Formula; Symmetry; Theory; Result; measured
K2NaVO4; I-4; DFT-HSE06; theoretical band gap E_g 5.5 eV; -
perovskite YCrO3; -; DFT-PBE; "calculated density 5.66 g/cm³; ΔE vs. competing phases -24 meV atom⁻¹; E_coh 6.34 eV/atom"; density = 5.746 g/cm³ (perovskite, from unit-cell volume)
triclinic CsHP2O6; P1; DFT-r2SCAN; net spin moment 0.0 μB/atom; -
orthorhombic Fe2GeSe4; Pma2; r2SCAN+rVV10; E_f -0.3 eV/atom; -
tetragonal K2TlTaS4; I-42m; r2SCAN+rVV10; "calculated density 4.37 g/cm³; ΔE vs. competing phases 18 meV atom⁻¹; E_coh 4.34 eV/atom"; -
RbAgCuF6; C2/c; DFT-r2SCAN; "calculated density 4.47 g/cm³; ΔE vs. competing phases 5 meV atom⁻¹; E_coh 3.33 eV/atom"; -
WOF3; Immm; r2SCAN+rVV10; net spin moment 0.1 μB/atom; -
monoclinic Ba2AcBiO6; Pc; DFT-r2SCAN; volume per atom 18 Å3/atom; -
monoclinic Li3In; P2_1/m; DFT-PBE; "calculated density 3.00 g/cm³; ΔE vs. competing phases 18 meV atom⁻¹; E_coh 2.02 eV/atom; D(E_F) 0.28 per eV per atom"; -
Fe2P-type Mn2P; P-62m; DFT-r2SCAN; "energy gain of noncollinear order over the lowest collinear state 12.1 meV per magnetic atom; stabilisation energy of non-collinear magnetic order at fixed crystal structure 18.1 meV per magnetic atom; stabilisation energy of the lowest-energy order found (collinear or non-collinear) with respect to the candidate's own magnetic order 12.1 meV per magnetic atom; stabilization energy of the lowest collinear or noncollinear state relative to the ferromagnet 38 meV per magnetic atom"; -
Mn6PdAu2; Immm; DFT-r2SCAN; E_f -0.3 eV/atom; -
tetragonal LaCuOSe; P4/nmm; DFT-PBE; ΔE vs. competing phases -23 meV atom⁻¹; -